Computed values

According to r2SCAN meta-GGA, GaNi6Ti (P4/mmm, #123) (in the unit cell of CoNi6Ga) has a density of states within about 0.2 eV of the Fermi energy of 0.739 states/eV per atom.

According to LAK, Al5NiMn4 (P4/mmm, #123) has a density of states within about 0.2 eV of the Fermi energy of 0.515 states/eV per atom, a near-EF spin polarization of -14.71 % and a largest local magnetic moment (spin contribution) of 3.033 Bohr magnetons.

At the DFT (PBEsol) level, Sn2CoNiSr (P4/nmm, #129) ((001) plane strained biaxially by -1%) shows a density of states within about 0.2 eV of the Fermi energy of 0.876 states/eV per atom, an E_strain of 1.172 meV atom⁻¹ and an average in-plane stress (σxx + σyy)/2 (tensile > 0) of -0.858 GPa.

According to PBEsol+D3(BJ), LaIr2 (Fd-3m) has a density of states within about 0.2 eV of the Fermi energy of 0.542 states/eV per atom, a G_Hill of 82.04 GPa, an E_Hill of 217.9 GPa, an elastic stiffness constant C11 of 294.8 GPa, an elastic stiffness constant C12 of 168.9 GPa and an elastic stiffness constant C44 of 97.97 GPa.